Ta₂WPtSiGe₃ (Pm); revPBE (remark: doubtful: it includes the strain energy of another functional's geometry); ΔE_mix vs. Pm Ta₂WPtSi₄ and Pm Ta₂WPtGe₄: 1.213 meV/atom